DFT results

orthorhombic Al2Mg3 (Cmmm, No. 65) / r2SCAN meta-GGA / plasma frequency 8.48 eV / rms Fermi velocity 11.6 ×10⁵ m/s / resistivity times mean free path 8.50 ×10⁻¹⁶ Ω m² / lowest plasma frequency 8.29 eV / highest plasma frequency 8.77 eV / resistivity times mean free path along best axis 7.76 ×10⁻¹⁶ Ω m²
Mg3RhPt2 (P-3m1) / r2SCAN meta-GGA / states at the Fermi level per eV per atom of its element (Rh 4d) 0.25 / states at the Fermi level per eV per atom of its element (Pt 5d) 0.083
orthorhombic IrFe2Sc6 (Immm, No. 71) / r2SCAN meta-GGA / calculated band gap 0.00 eV
tetragonal In2Ba5As (I4/mcm, No. 140) / r2SCAN meta-GGA / magnetisation 0.012 T / spin polarisation at Fermi level 51 %
hexagonal Zn5Au3Mn (P63/mcm, No. 193) / r2SCAN meta-GGA / volume 15.5 Å³/atom
orthorhombic TaCr2Ba3O9 (Ama2, No. 40) / r2SCAN+U / electron mass (along c) 1.9 m_e / electron mass (along b) 3.1 m_e
cubic RuFeTi2 (Fm-3m, No. 225) / r2SCAN meta-GGA / interband ε2 (0.5 eV) 18 / interband ε2 (0.75 eV) 13 / interband ε2 (1 eV) 16 / interband ε2 (1.25 eV) 18 / interband ε2 (1.5 eV) 23 / interband ε2 (2 eV) 40
monoclinic SnInSr2N (P21/m, No. 11) / r2SCAN+rVV10 / wavelength (dip in reflectance) 710 nm / reflectance (dip in reflectance) 38 %
CaLa2Mg6 (P6/mmm) / r2SCAN meta-GGA / absorption of a small sphere in water (400 to 700 nm) 22 μm²/μm³ / absorption of a small sphere in water (700 to 1350 nm) 5.2 μm²/μm³
cubic Pb4Rb3F12 (Im-3, No. 204) / r2SCAN meta-GGA / nearest neighbours (Pb–F) 2.38 Å / nearest neighbours (Rb–F) 2.90 Å
tetragonal SnTaRu2 (I4/mmm, No. 139) / r2SCAN meta-GGA / quadrupole coupling size (Ta) 215 MHz / highest NQR line (Ta) 46.0 MHz / field gradient Vzz (Sn) 1.63 ×10²¹ V/m² / field gradient's asymmetry (Sn) 0.00
monoclinic Ag3Sb2F18 (P21/c, No. 14) / r2SCAN+rVV10 / electrons per atom (filled shells, F 2p) 5.6 / band centre from the valence band top (filled shells, F 2p) -2.62 eV
orthorhombic Ca2Ge3 (Cmcm, No. 63) / r2SCAN meta-GGA / interband ε2 (0.5 eV) 23 / interband ε2 (0.75 eV) 19 / interband ε2 (1 eV) 19 / interband ε2 (1.25 eV) 20 / interband ε2 (1.5 eV) 20 / interband ε2 (2 eV) 15
SbSe (P-3m1) / r2SCAN+rVV10 (remark: metallic, and in good metals electrons carry most of the heat) / bulk over shear modulus 1.65 / longitudinal sound speed 3.23 km/s / transverse sound speed 1.87 km/s / mean sound speed 2.07 km/s / Debye temperature 203 K / minimum lattice thermal conductivity 0.42 W/(m K)
hexagonal Sn3AgZr5 (P63/mcm, No. 193) / r2SCAN meta-GGA / interband ε2 (0.5 eV) 51 / interband ε2 (0.75 eV) 30 / interband ε2 (1 eV) 26 / interband ε2 (1.25 eV) 26 / interband ε2 (1.5 eV) 22 / interband ε2 (2 eV) 18
orthorhombic CuPt2Pd (Imma, No. 74) / r2SCAN meta-GGA / colour CIELAB (L*) 88 / colour CIELAB (a*) 1 / colour CIELAB (b*) 4 / colour CIELAB (C*) 4
cubic AlIrFeHf (F-43m, No. 216) / r2SCAN meta-GGA / gap slope with pressure 5.2 meV/GPa / calculated gap slope with log volume -1.12 eV / calculated least direct gap slope with log volume -1.25 eV / hydrostatic bulk modulus 216 GPa
monoclinic SnZnCu2Te3Se (Cm, No. 8) / GW (G0W0@HSE06) / quasiparticle weight at valence top 0.74 / quasiparticle weight at conduction bottom 0.76
orthorhombic Ga5Rh6Sc (Cmmm, No. 65) / r2SCAN meta-GGA / plasma frequency 3.98 eV / rms Fermi velocity 5.36 ×10⁵ m/s / resistivity times mean free path 18.9 ×10⁻¹⁶ Ω m² / lowest plasma frequency 3.41 eV / highest plasma frequency 4.45 eV / resistivity times mean free path along best axis 15.7 ×10⁻¹⁶ Ω m²
Y3AgGa2 (P-3m1) / r2SCAN meta-GGA / mean Bader basin volume (Y) 17.2 Å³ / mean Bader basin volume (Ag) 28.4 Å³ / mean Bader basin volume (Ga) 29.7 Å³
monoclinic YCsP2Se5S2 (C2, No. 5) / r2SCAN+rVV10 / electrons per atom (filled shells, Cs 5p) 6.0 / band centre from the valence band top (filled shells, Cs 5p) -7.54 eV / electrons per atom (filled shells, Y 4d) 1.7 / electrons per atom (filled shells, P 3p) 2.9 / electrons per atom (filled shells, Se 4p) 4.5 / band centre from the valence band top (filled shells, Se 4p) -1.86 eV
hexagonal InAuEr (P-62m, No. 189) / r2SCAN meta-GGA / electrons per atom (filled shells, Er 5d) 2.1 / band centre from the Fermi level (filled shells, Er 5d) -2.68 eV / electrons per atom (filled shells, Au 5d) 9.5 / band centre from the Fermi level (filled shells, Au 5d) -5.36 eV / electrons per atom (filled shells, In 5s) 1.2 / band centre from the Fermi level (filled shells, In 5s) -6.16 eV
tetragonal InZn2Mg2 (P4/mbm, No. 127) / r2SCAN meta-GGA / interband ε2 (0.5 eV) 41 / interband ε2 (0.75 eV) 25 / interband ε2 (1 eV) 52 / interband ε2 (1.25 eV) 83 / interband ε2 (1.5 eV) 43 / interband ε2 (2 eV) 15
cubic ZnCu4Mg (F-43m, No. 216) / r2SCAN meta-GGA / mean Bader basin volume (Mg) 5.8 Å³ / mean Bader basin volume (Cu) 14.6 Å³ / mean Bader basin volume (Zn) 15.8 Å³
monoclinic NpK2Br4Cl2 (C2/m, No. 12) / r2SCAN+rVV10 shifted to the HSE06 gap / onset of direct absorption at 1 per μm 3.48 eV / calculated onset above band gap 0.15 eV / onset of direct absorption at 10 per μm 4.42 eV / direct absorption at 589 nm 0.00 per μm / efficiency of an ideal solar cell 0.5 μm thick by direct absorption 0.5 %
MoGa3 (C2/m) / r2SCAN meta-GGA / mean Bader basin volume (Mo) 16.9 Å³ / mean Bader basin volume (Ga) 14.6 Å³
orthorhombic Zn3Pt2RhZrY2 (Amm2, No. 38) / r2SCAN meta-GGA / elastic constant (C44) 34.0 GPa / elastic constant (C55) 34.8 GPa / elastic constant (C66) 58.2 GPa
hexagonal TiMn3O8 (P63mc, No. 186) / r2SCAN+U / quadrupole coupling size (Ti) 10.5 MHz / highest NQR line (Ti) 2.25 MHz
B6H10 (Cmc21) / r2SCAN+rVV10 / energy above hull 47 meV/atom / cohesive energy 3.86 eV/atom / density 0.89 g/cm³ [measured: B6H10 (orthorhombic): density = 0.86 g/cm³ (solid, below its melting point)]
orthorhombic PtYSi2 (Immm, No. 71) / r2SCAN meta-GGA / states at the Fermi level 0.22 per eV per atom
monoclinic AuCuTeSe3 (P21/m, No. 11) / r2SCAN meta-GGA / formation energy -0.09 eV/atom
monoclinic MgBiF5 (C2/c, No. 15) / r2SCAN shifted to the HSE06 gap / onset of direct absorption at 1 per μm 6.67 eV / calculated onset above band gap 0.20 eV / onset of direct absorption at 10 per μm 6.83 eV / direct absorption at 589 nm 0.00 per μm / efficiency of an ideal solar cell 0.5 μm thick by direct absorption 0.0 %